Calculated properties

r2SCAN+rVV10 run on a single Cu adatom on Ir(111) finished: shortest interatomic distance to Ir at the top of the lowest hopping barrier = 2.42 Å, height above the topmost atom of the clean surface at the saddle point of the lowest-barrier hop = 1.97 Å, Bader charge at the saddle point of the lowest-barrier hop = 0.30 e, abs(ms) of the adatom from Hirshfeld partitioning, saddle point of the lowest-barrier hop = 0.00 μ_B
r2SCAN+rVV10 run on freestanding GaN thin film with (11-20) orientation and 10 cation layers derived from the wurtzite structure (P63mc), 1 H2O(ads) per side per cell, cell area 29 Å² (remark: not checked against measurements) finished: average bond length of 3-fold coordinated surface N = 1.88 Å, average Bader charge of 3-fold coordinated surface N = -1.55 e, mean bond distance from surface NH to its 3 neighbouring cations = 1.95 Å, average Bader charge per surface NH group with 3 cation neighbors = -1.03 e, average metal–OH bond length of surface μ_1-OH = 1.82 Å, average Bader charge of surface OH bonded to 1 cation = -0.67 e
transition-state theory with Eckart tunneling on ωB97M-V//ωB97X-D3(BJ) run on silyl-transfer reaction SiH3N(CH3)2 + SiHCl3 → CH3N(CH3)SiH2SiCl3 + H2 in the gas phase (remark: not checked against measurements) finished: common logarithm of the high-pressure limiting rate coefficient in cm³ molecule⁻¹ s⁻¹ at 100 °C = -45.7, common logarithm of the high-pressure limiting rate coefficient in cm³ molecule⁻¹ s⁻¹ at 200 °C = -39.3, common logarithm of the high-pressure limiting rate coefficient in cm³ molecule⁻¹ s⁻¹ at 300 °C = -35.2, common logarithm of the high-pressure limiting rate coefficient in cm³ molecule⁻¹ s⁻¹ at 400 °C = -32.2
HSE run on an O vacancy near the interface of SiO2 on Si0.75Ge0.25(001) strained to Si, 3.0 Å into the amorphous SiO2 from interface 2, at a site bonded to 2 Si (remark: one site in one model) finished: net spin magnetic moment in charge state 0 = 0.00 μ_B, d_min(Si–Si) across the vacancy, q = 0 = 2.62 Å
r2SCAN+rVV10 run on initially clean, siloxane-terminated α-quartz SiO2(0001) surface after adsorption of 0.7 HCl molecules per nm², reaction HCl(g) → HCl(surface, split or whole), A = 1.44 nm² per surface cell (remark: not checked against measurements; a rebuilt layer, which a real surface needn't reach) finished: ΔEr averaged over coverage from 0 to this value = -0.85 eV
ωB97M-V/SMD//B3LYP-D4 run on aqueous cleavage of the Sn-O bond of Sn(OH)3-OIn(OH)2(H2O) (a cluster model of an oxide of In, Ga, Zn or Sn, such as IGZO or ITO) by H3PO4, 3 additional explicit waters, etchant concentration 1 mol L⁻¹, via initial coordination of the entering ligand to the metal, not the lowest route located (remark: this method missed its lab check; the metal has fewer neighbors than in many solids, so may react far more easily than its film; the metal may hold too few waters; ωB97M-V's barriers on metals are below measured ones; forms with a further bridge, which can be much lower, were left out) finished: maximum Gibbs energy rise from the reactants or any minimum to a later transition state at 25 °C = 74.3 kJ/mol
ωB97X-D3(BJ) run on gaseous ZnHMe⁺, doublet, cation of: hydrido(methyl)zinc finished: distance from central Zn to ligand H = 1.533 Å, zinc–carbon distance = 2.188 Å, angle subtended at Zn by C and H = 180 °
r²SCAN run on amorphous In-Ga-Zn oxide (In:Ga:Zn = 1:1:2), O atom (neighbours Ga at 1.90 Å (which has 4 O), Ga at 1.90 Å (4 O), Ga at 2.04 Å (4 O); 2.67 Å from the defect) at an O vacancy holding one H (charge -1; as H on metal; the missing O was bonded to 2 Ga and 1 Zn; nearest metals In at 1.8 Å, Zn at 2.1 Å, Ga at 2.7 Å, In at 3.0 Å and Ga at 3.1 Å) (remark: not checked against measurements; a learned potential made the glass; it may ionize in a larger cell; metals trap two of the electrons, and in HSE06 such forms are almost never as stable as charge +1; without the cell's charged background, about 0.2 eV higher per unit of positive charge; with the core hole its sign may differ) finished: O 1s binding energy shift in the initial-state approximation, relative to the O mean in the pristine film = 0.22 eV, initial-state oxygen 1s core-electron binding energy minus that of the same atom without the defect = 0.94 eV
harmonic transition-state theory on rev-vdW-DF2 run on surface reaction CH3C(O)C(CH)CH2(ads) + O(ads) → CH2C(CH)C(CH2)O(ads) + OH(ads) on Ru(10-11) (remark: this method missed its lab check on barriers; the barrier may be too low, as DFT didn't follow the whole path) finished: log10 of the forward reaction rate per site in s⁻¹ at unit coverages and 200 °C = -0.2, log10 of the forward reaction rate per site in s⁻¹ at unit coverages and 300 °C = 2.1, log10 of the forward reaction rate per site in s⁻¹ at unit coverages and 400 °C = 3.7, log10 of the site-normalized backward rate constant in s⁻¹ at unit coverages, 300 °C = 5.3
r2SCAN+rVV10 run on C2H2(ads) on a-Al2O3, OH site density 7.2 /nm², undissociated, 0.90 molecules/nm² (remark: one small patch, and a learned potential made the glass; the surface is metastable, as it has a lower form; at best metastable, as a reacted form is lower in r2SCAN+rVV10) finished: E_def,surf = 0.13 eV, adsorbate contribution to the deformation energy = 0.00 eV, E_int between the deformed adsorbate and surface = -0.60 eV, E_ads,nl (nonlocal dispersion part of the adsorption energy) = -0.15 eV, ΔZPE_ads = 0.04 eV, harmonic wavenumber of the highest-frequency adsorbate mode = 3457 1/cm
PBEsol + Landauer transport run on Si-terminated fluorite NiSi2(111) / one sheet of graphene / Si-terminated fluorite NiSi2(111) junction, listed from the bottom up, matched at 3:7:3 surface cells, strained by up to 0.7%, each crystal's close-packed rows turned from the last one's by 11° then 11°, the two leads aligned, taking the sheet's zigzag rows (remark: the same calculation in r2SCAN missed its lab check on sharp joins of pure metals; an idealized interface; tunneling, so only an order of magnitude) finished: RA = 172 fΩ m², ⟨R⟩, average electron reflection probability = 99.1 %, specific Landauer conductance (per unit area) = 0.005769 ×10¹⁵ S/m²
ωB97M(2) with measured sublimation enthalpies run on Mo(CO)6(g) + 6 N2O(g) → Mo(s) + 6 CO2(g) + 6 N2(g) (remark: the same calculation in ωB97M-V missed its lab check) finished: heat of reaction at 298 K (ΔH) = -19.71 eV
rev-vdW-DF2 run on an adlayer of NH2 on N/Ti-terminated TiN(100), 1.07 nm² cell (remark: not checked against measurements) finished: average formation energy per adsorbate with respect to NH3 and H2 gases, 12.1 adsorbates/nm² = -0.23 eV
ωB97M-V/SMD//B3LYP-D4 with no outer waters run on the aqueous half-reaction [Sn(OH)2(H2O)4]²⁺ + 2 H⁺ + 2 e⁻ ⇌ [Sn(H2O)5]²⁺ + H2O (remark: this method missed its lab check; the method's mean absolute error on like measurements is 0.49 V) finished: standard redox potential (vs. SHE) = 0.52 V
scalar-relativistic r2SCAN run on pair of neutral Zn and Tl atoms in vacuum, unrestricted formalism, lowest electronic state obtained finished: Nα − Nβ at R = 1.5 Å = 1, Nα − Nβ at R = 1.6 Å = 1, Nα − Nβ at R = 1.8 Å = 1, Nα − Nβ at R = 2 Å = 1, Nα − Nβ at R = 2.2 Å = 1, Nα − Nβ at R = 2.4 Å = 1
ωB97M-V//ωB97X-D3(BJ) run on gas-phase dissociation [(InI3)2]⁺ (rearranged) → InI3⁺ + InI3 (remark: not checked against measurements) finished: dissociation energy D_0 = 1.80 eV
r2SCAN+SOC + Boltzmann transport with a constant mean free path run on Hg [R-3m, no. 166], crystal structure from r2SCAN (remark: not checked against measurements; the lattice has imaginary phonons at 295 K in one or more functionals) finished: transverse orbital magnetoresistance ratio averaged over three axes for field times mean free path of 100 T nm = 0.42 %, transverse orbital magnetoresistance ratio averaged over three axes for field times mean free path of 1000 T nm = 21 %, three-axis-averaged longitudinal orbital magnetoresistance at Bλ = 100 T·nm = 0.33 %, three-axis-averaged longitudinal orbital magnetoresistance at Bλ = 1000 T·nm = 16 %
binary-encounter-Bethe (BEB) theory on Hartree-Fock orbitals with an ωB97M-V threshold run on gaseous NH2Cl, name: chloroamine (remark: not checked against measurements) finished: electron collisional ionisation rate coefficient in a Maxwellian plasma with kT_e = 2 eV = 1.2e-16 m³/s, electron collisional ionisation rate coefficient in a Maxwellian plasma with kT_e = 3 eV = 1.1e-15 m³/s, electron collisional ionisation rate coefficient in a Maxwellian plasma with kT_e = 5 eV = 7.2e-15 m³/s, electron collisional ionisation rate coefficient in a Maxwellian plasma with kT_e = 10 eV = 3.9e-14 m³/s
binary-encounter-Bethe (BEB) theory on Hartree-Fock orbitals with an ωB97M-V threshold run on gaseous HOCO, name: hydroxyformyl radical finished: σ_max (total electron-impact ionization) = 4.42 Å²
r²SCAN run on polar orthorhombic (Pca21) ZrO2 with Te on 12.5% of the cation sites, stress-free, one quasi-random Zr28Te4O64 cell, uniform polarization reversal through the tetragonal structure (remark: not checked against measurements; the tetragonal structure is distorted) finished: ferroelectric switching barrier = 101.7 meV per formula unit, energy offset of the reversed-polarization state from the starting state, without dopant migration = 1.4 meV per formula unit, Ps along c (ΔP/2) = 42.0 μC cm⁻²
HSE06 on r2SCAN geometries run on amorphous Ga-Zn-O with Ga:Zn = 1:2, Zn atom (bonded to 4 O; 3.67 Å from the defect) at an O vacancy holding two H (charge +2; as one H on metal and a hydroxyl; the missing O was bonded to 2 Ga and 1 Zn; nearest metals Ga at 1.8 Å, Ga at 1.9 Å, Zn at 2.3 Å, Zn at 2.7 Å and Zn at 3.6 Å) (remark: such values missed their lab check; a learned potential made the glass) finished: nuclear quadrupole coupling constant C_Q of ⁶⁷Zn = -26.0 MHz
r²SCAN run on low-density a-InGaZnO4 model with ρ = 4.75 g·cm⁻³, O atom (bonded to 2 In and 1 Ga; to 3 In and 1 Ga without the defect; 3.37 Å from the defect) at an O vacancy (charge 0; the missing O was bonded to 2 In, 1 Ga and 1 Zn; nearest metals Zn at 1.8 Å, Ga at 1.9 Å, In at 2.6 Å, In at 2.6 Å and Ga at 3.3 Å) (remark: such values missed their lab check; a learned potential made the glass) finished: electric quadrupole coupling constant C_Q of the O-17 nucleus = 2.13 MHz, asymmetry ηQ of the quadrupole coupling tensor = 0.70
r2SCAN-D4//ωB97X-D3(BJ) run on gaseous CH2FCH=CH2, name: 3-fluoropropene (remark: not checked against measurements; the ion is at best metastable) finished: adiabatic electron affinity (AEA) with the anion as a loose complex of fragments = 0.00 eV, VDE of the anionic complex of weakly interacting fragments = 3.30 eV
r²SCAN run on Al substituting for Hf in a TiN(001)/monoclinic HfO2(010)/TiN(001) stack carrying 7.5 extra O atoms per nm², in monoclinic HfO2, 10.8 Å from the outermost electrode layer at interface 2, site with 7 O nearest neighbours, areal density 9.4×10¹³ cm⁻² (remark: one site in one model; not checked against measurements) finished: formation enthalpy at the electrode's Fermi energy, relative to fcc Al and hcp Hf metals = 2.94 eV
LAK ΔSCF on r2SCAN geometries run on amorphous In2O3, O atom (of a hydroxyl; neighbours In at 2.20 Å (which has 4 O), In at 2.50 Å (6 O), In at 2.52 Å (6 O); H at 0.993 Å; 0.99 Å from the defect) at interstitial H (charge -1; as a hydroxyl; nearest metals In at 2.3 Å, In at 2.6 Å, In at 2.7 Å, In at 2.8 Å and In at 3.0 Å) (remark: a learned potential made the glass; it may ionize in a larger cell; metals trap two of the electrons, and in HSE06 such forms are almost never as stable as charge +1; includes a lasting rearrangement of the glass; without the cell's charged background, about 0.2 eV higher per unit of positive charge) finished: oxygen 1s core-level binding energy minus its mean value in the film without defects = 1.05 eV
r2SCAN+rVV10 run on HNMe2 adsorbed on hydroxylated monoclinic HfO2(-111), with 2.3 terminal OH, 2.3 bridging OH and 2.3 H2O per nm², coverage 0.76 per nm², intact finished: d_min(N_ads-Hf_surf) = 2.48 Å, largest Δr(C–N) upon adsorption = 0.027 Å
ωB97M-V//ωB97X-D3(BJ) run on electron-impact fragmentation of GeH(OH)2 gas into the positive ion GeH(OH)⁺ and the negative ion OH⁻ (remark: not checked against measurements) finished: 0 K thermochemical limit for the reaction = 9.99 eV
HSE06 on r2SCAN geometries run on amorphous mixed oxide of indium, gallium and zinc in the atomic proportions 1:3:2, O atom (bonded to 1 In, 1 Ga and 1 Zn; 3.05 Å from the defect) at interstitial H (charge +1; as a hydroxyl; nearest metals Zn at 2.5 Å, In at 2.5 Å, Ga at 2.5 Å, Zn at 2.6 Å and In at 2.7 Å) (remark: such values missed their lab check; a learned potential made the glass) finished: electric quadrupole coupling constant C_Q of the O-17 nucleus = 5.80 MHz
r2SCAN+rVV10//rev-vdW-DF2 run on dissociation of adsorbed CH3CH into adsorbed CH3 and CH on the Si-terminated C54 TiSi2(111) surface (remark: the same calculation in rev-vdW-DF2 missed its lab check) finished: transition-state energy relative to the adsorbed reactant = 1.84 eV
PBE0-D3(BJ)//ωB97X-D3(BJ) run on fragmentation of a free TeS molecule into the Te⁻ anion and atomic sulfur upon electron capture (remark: not checked against measurements) finished: 0 K thermochemical limit for the reaction = 1.49 eV
PBEsol + harmonic transition-state theory on rescaled r2SCAN geometries and vibrations run on ScAl [Pm-3m, no. 221], migration of the H interstitial, H2 pressure of 1 bar, dilute-solution approximation, neglecting tunneling and compound formation (remark: not checked against measurements) finished: base-10 logarithm of the permeability in atoms per meter per second at 100 °C = 14.6, base-10 logarithm of the permeability in atoms per meter per second at 400 °C = 16.8, base-10 logarithm of the permeability in atoms per meter per second at 800 °C = 17.9
r²SCAN run on baddeleyite (ZrO2), (Si_Zr–F_O) defect complex, most favourable atomic arrangement for each defect charge (remark: its two charges lie on unlike sites or axes; not checked against measurements) finished: transition level ε(1+/1-) measured from the VBM = 3.97 eV, pressure dependence of the (+1/-1) level above EV, d(ET − EV)/dP = 38 meV/GPa, pressure coefficient of EC − ε(+1/-1) = -38 meV/GPa